We ran RPBE//r²SCAN+rVV10 on the reaction H* + H* → H2(g) (recombinative desorption) at neighbouring atoms of two dimers in one row (Si-H and Si-H) on otherwise bare Si(001)-2×1 with one As atom paired with the first atom in its dimer (periodic surface cell, 2.36 nm²) (remark: r2SCAN+rVV10 missed its lab check on barriers; a bare dimer is flat rather than buckled in some state) and found that its Ea is 2.05 eV and its activation energy of the reverse reaction starting from the adsorbed products is 0.09 eV.
We ran r²SCAN+rVV10 on the etch step (*Si)SiCl3 + H(g) → *Si• + SiHCl3(g) (H• breaking the last Si-Si back bond) on Si(111) with a full layer of H, one on each top Si atom (1.15 nm^2 surface supercell) (remark: this method missed its lab check on barriers; no saddle was found; semilocal DFT tends to lower or remove radicals' barriers) and found that its activation energy from the initial state is 0.00 eV and its max_(i<j) (Ej − Ei) along the reaction path, including desorption is 0.29 eV.
When the reaction CH3* + H* → CH4(g) (recombinative desorption) at two neighbouring atoms of a step's edge (Ge-CH3 and Ge-H) on otherwise H-covered Si(001)-2×1 with unrebonded SB steps (4.73 nm² cell) is calculated with rev-vdW-DF2//r²SCAN+rVV10 (remark: r2SCAN+rVV10 missed its lab check on barriers; a spin crossing wasn't calculated; a state with two lone dangling bonds may have a lower, spin-polarized form), the Ea is 2.26 eV.
When the reaction C7H5O* + H2O → benzaldehyde + OH* at a full inhibitor layer of benzaldehyde (bound by benzaldehyde → C7H5O* + ½ H2; 2.5 per nm²) on clean ruthenium (0001) surface (simulation cell cross-section 1.57 nm²) is calculated with r²SCAN+rVV10 (remark: this method missed its lab check on layers' densities and losses; includes a rearrangement of the surface), the Ea from the adsorbed state is 1.28 eV.
We ran rev-vdW-DF2//r²SCAN+rVV10 on the reaction Mo(CO)6 → Mo(CO)5* + CO on a-Ta2O5 slab with 4.7 surface OH per nm² (simulation cell cross-section 1.27 nm²) (remark: r2SCAN+rVV10 missed its lab check on barriers; one patch of a glass that a learned potential made; the slab has a lower form) and found that its Ea from the adsorbed state is 1.27 eV and its apparent activation energy relative to the separated reactants is 0.66 eV.
When the etch step *AlH2 + *H → AlH3(g) (the Al is an adatom, and takes H from the terrace) on Al(111) with 3.6 H per nm² on its terrace (1.10 nm² cell) is calculated with rev-vdW-DF2//r²SCAN+rVV10 (remark: not checked against measurements; a higher saddle may lie on the way; the saddle may be that of another motion), the Ea is -0.02 eV, the Ea,rev (from the adsorbed products) is 0.42 eV and the max_(i<j) (Ej − Ei) along the reaction path, including desorption is 1.08 eV.
We ran HSE06-D3(BJ)//r²SCAN+rVV10 with a CCSD(T) cluster correction on the etch step (*O)2SiF2 + CH2F2(g) → (*O)SiF3 + *OCH2F (CH2F2 breaking the Si-O back bond; once the site has reacted with 1 HF) on (101) surface of α-cristobalite SiO2 with a single-silanol density of 4.9 nm⁻² (supercell cross-section 1.63 nm²) (remark: r2SCAN+rVV10 missed its lab check on barriers) and found that its energy barrier from the adsorbed reactants to the transition state is 2.62 eV, its ETS (relative to separated reactants) is 2.31 eV, its ΔE‡_rev is 2.38 eV and its Ea,overall (largest value of later-state energy minus earlier-state energy) is 2.62 eV.
When the reaction O-H* + Hf(NMe2)4 → O-Hf(NMe2)3* + HNMe2 (first ligand exchange) on GaN(0001), with OH on three in four of the top Ga atoms and H2O on the rest (1.05 nm² cell) is calculated with HSE06-D3(BJ)//r²SCAN+rVV10 (remark: r2SCAN+rVV10 missed its lab check on barriers; a barrierless path may exist; a lower path may exist; the polar slab has an unscreened field), the activation barrier from the adsorbed state is 0.40 eV and the TS energy vs. separated reactants is -0.69 eV.
When the reaction O-H* + HfCp2Me2 → O-Hf(C5H5)2Me* + CH4 (HfCp2Me2 = bis(cyclopentadienyl)dimethylhafnium) on amorphous MoO3 with 4.1 OH/nm² (model of the native oxide on Mo) (simulation cell cross-section 1.46 nm²) is calculated with HSE06-D3(BJ)//r²SCAN+rVV10 (remark: r2SCAN+rVV10 missed its lab check on barriers; from a constrained structure, not a true saddle; one patch of a glass that a learned potential made), the Ea from the adsorbed state is 0.73 eV and the apparent activation energy relative to the separated reactants is -0.22 eV.
We ran HSE06-D3(BJ)//r²SCAN+rVV10 on the reaction C3H9OSi* + H2 → C3H10OSi + H* at a full inhibitor layer of chlorotrimethylsilane (bound by SiMe3Cl + H* → SiC3H9* + HCl; 2.7 per nm²) on a-Al2O3 slab with 7.2 surface OH per nm² (simulation cell cross-section 1.11 nm²) (remark: r2SCAN+rVV10 missed its lab check on layers' densities and losses; one patch of a glass that a learned potential made; the slab has a lower form) and found that its Ea from the adsorbed state is 1.65 eV and its apparent activation energy relative to the separated reactants is 1.57 eV.
When the etch step *TiCl2 + *O + HF(g) + H2O(g) → *TiCl2-F + *O-H + H2O(g) (HF splitting its H-F bond over TiCl2 and O, with H2O as the proton's relay) on rutile TiO2(110) after chlorination to a terminal Cl density of 2.6/nm² and a bridging Cl density of 2.6/nm² (1.15 nm² cell, site where one titanium atom initially has bonds of 1.83, 1.84, 1.96 and 2.01 Å to oxygen and 2.47 and 2.50 Å to chlorine) is calculated with RPBE//r²SCAN+rVV10 (remark: not checked against measurements; a barrierless path may exist; a higher saddle may lie on the way; includes the strain of a crowded layer; sensitive to the slab's thickness; the barrier may be largely the molecule's release from another site; the saddle covers only a later part of the step), the intrinsic activation energy (relative to the adsorbed reactant) is 0.78 eV and the ETS relative to the separated reactants is 0.13 eV.
We ran HSE06-D3(BJ)//r²SCAN+rVV10 on the etch step *Al + *NH2 + HF(g) + H2O(g) → *Al-F + H2O(g) + NH3(g) (HF turning NH2 into NH3, with H2O as the proton's relay) on AlN(0001) with 0.75 ML NH2 and 0.25 ML NH3 on the top-layer Al sites (supercell cross-section 1.00 nm²) (remark: not checked against measurements; the polar slab has an unscreened field) and found that its activation barrier (from an intermediate) is 1.61 eV, its ETS (relative to separated reactants) is 0.39 eV and its reverse barrier from an intermediate is 0.45 eV.
We ran rev-vdW-DF2//r²SCAN+rVV10 on the reaction SiF4(g) → SiF3* + F* (dissociative adsorption; SiF3 goes to the C atom and F to the Si atom) at two bonded surface atoms (bare Si and bare C) on otherwise H-covered 4H-SiC(11-20) (1.07 nm² cell) (remark: r2SCAN+rVV10 missed its lab check on barriers) and found that its activation barrier from the adsorbed state is 0.19 eV, its TS energy vs. separated reactants is -0.09 eV, its backward reaction barrier is 2.42 eV and its overall kinetic barrier (largest cumulative energy climb between any state and a later one) is 0.19 eV.
When the reaction BH3(g) → BH2* + H* (dissociative adsorption) at the two atoms of one dimer (bare Ge and bare Ge) on otherwise Cl-covered Ge(001)-2×1 (2.56 nm² cell) is calculated with HSE06-D3(BJ)//r²SCAN+rVV10 (remark: r2SCAN+rVV10 missed its lab check on barriers), the activation barrier from the adsorbed state is 0.04 eV and the TS energy vs. separated reactants is -1.41 eV.
When the etch step SF6(g) → 3 F (each on 1 Rh) + SF3 (near the surface, with no covalent bond to it), where the SF3 is held as a cation (SF6 breaking its S-F bond) on clean (111) surface of rhodium (0.99 nm^2 surface supercell) is calculated with rev-vdW-DF2//r²SCAN+rVV10 (remark: not checked against measurements; its electronic state is in doubt; r2SCAN+rVV10's magnetism here may be an artefact), the intrinsic activation energy (relative to the adsorbed reactant) is 0.28 eV, the ETS relative to the separated reactants is 0.10 eV, the backward reaction barrier is 1.89 eV and the overall barrier height, max(Ej − Ei) for state j after state i is 0.28 eV.
We ran RPBE//r²SCAN+rVV10 on the reaction N-WF5* + NH3 → N-WF4(NH2)* + HF (co-reactant's ligand exchange; following N-H* + WF6 → N-WF5* + HF; the grafted W is bonded to one N of the surface; one surface proton has also moved) on β-Si3N4 (0001) surface with NH2 and NH densities of 6.0 and 6.0 nm⁻², respectively (periodic surface cell, 1.50 nm²) (remark: r2SCAN+rVV10 missed its lab check on barriers) and found that its activation barrier from the adsorbed state is 0.92 eV, its TS energy vs. separated reactants is 0.99 eV, its activation energy of the reverse reaction starting from the adsorbed products is 0.35 eV and its ΔE‡_overall, largest rise from any state to a subsequent one, desorption step included is 0.99 eV.
When the reaction Ru(cymene)(chd) → RuC16H20* + H* + H* (in which further bonds part too; Ru(cymene)(chd) = (1,3-cyclohexadiene)(p-cymene)ruthenium) on clean tungsten (110) surface (simulation cell cross-section 1.13 nm²) is calculated with rev-vdW-DF2//r²SCAN+rVV10 (remark: r2SCAN+rVV10 missed its lab check on barriers; crowded by its periodic images; from a constrained structure, not a true saddle; the adsorbed molecule has a nearly broken bond), the Ea from the adsorbed state is 0.78 eV.
We ran rev-vdW-DF2//r²SCAN+rVV10 on the reaction [C5H7O2]* + Mo(MeCp)(CO)2(NO) → [C5H7O2]Mo(MeCp)(CO)(NO)* + CO (Mo(MeCp)(CO)2(NO) = dicarbonyl(methylcyclopentadienyl)(nitrosyl)molybdenum) at a full inhibitor layer of acetylacetone (enol) (bound by Hacac → C5H7O2* + ½ H2; 3.4 per nm²) on bare (100) face of TiN (simulation cell cross-section 1.78 nm²) (remark: not checked against measurements; from a constrained structure, not a true saddle; its electronic state is in doubt) and found that its Ea from the adsorbed state is 4.13 eV.
We ran optB88-vdW//r²SCAN+rVV10 on the reaction Ru(EtCp)(NC4H4) → Ru(NC4H4)* + EtCp* (Ru(EtCp)(NC4H4) = (ethylcyclopentadienyl)(pyrrolyl)ruthenium) on clean copper (111) surface (simulation cell cross-section 0.88 nm²) (remark: r2SCAN+rVV10 missed its lab check on barriers; a lower, reacted state exists; crowded by its periodic images; the saddle may be that of another motion) and found that its Ea from the adsorbed state is 2.50 eV.
We ran RPBE//r²SCAN+rVV10 on the ligand transfer F* + HCOOH → HCOO* + HF, which hands HCOO to the added Al atom (originally bonded to 5 F) on α-AlF3(01-12) with one extra AlF3 formula unit (1.92 nm^2 surface supercell) (remark: r2SCAN+rVV10 missed its lab check on barriers; a higher saddle may lie on the way; a lower path may exist; the barrier may be largely the molecule's release from another site) and found that its intrinsic activation energy (relative to the adsorbed reactant) is 1.63 eV, its ETS relative to the separated reactants is 0.49 eV and its Ea,rev (from the adsorbed products) is 0.71 eV.
We ran RPBE//r²SCAN+rVV10 on the reaction C5H14NSi* + H2 → SiMe3(NMe2) + H* at a full inhibitor layer of (dimethylamino)trimethylsilane (bound by SiMe3(NMe2) → SiC5H14N* + ½ H2; 1.8 per nm²) on bare Pt(111) (1.67 nm² cell) (remark: r2SCAN+rVV10 missed its lab check on layers' densities and losses) and found that its Ea from the adsorbed state is 0.40 eV, its apparent activation energy relative to the separated reactants is 0.57 eV, its largest barrier from a minimum on the path itself is 0.75 eV, its reaction energy before product desorption, relative to the separated reactants is -0.48 eV, its reaction energy between isolated reactants and isolated products is -1.42 eV and its energy required to desorb the gaseous product is -0.93 eV.
When the reaction H2 → H* + H* (dissociative adsorption) on bare Ir(111) (1.02 nm² cell) is calculated with r²SCAN+rVV10 (remark: this method missed its lab check on barriers; no saddle was found), the activation energy from the start of the reaction path is 0.00 eV.
When the reaction Ga(CH3)3(g) → Ga(CH3)2* + CH3* (dissociative adsorption; Ga(CH3)2 goes to the As atom and CH3 to the Ga atom) at a threefold atom at the trench's edge and the dimer atom that it bears (bare Ga and bare As) on clean GaAs(001)-(2×4)β2 (periodic surface cell, 2.55 nm²) is calculated with r²SCAN+rVV10 (remark: this method missed its lab check on barriers; no saddle was found; the barrier from the intact adsorbed state is unknown), the activation energy from the start of the reaction path is 0.00 eV.
We ran r²SCAN on r²SCAN+rVV10 geometries on the reaction Si-O + H2O → Si-OH + H-O of one molecule with one Si-O bond in amorphous-phase ZrSiO4 (3 typical bonds, averaged) (remark: barely checked against measurements; a learned potential made the glass; probably about 0.2 eV too low, to judge by coupled cluster on molecules; the search is unsure in glasses with a metal; at some sites the attacked bond doesn't fully break; includes the molecule's move from another atom, where it may react more easily; at some sites a higher saddle may lie on the way; at some sites the H passes by way of another atom) and found that its energy barrier relative to the most stable pre-reaction complex at the bond is 2.18 eV.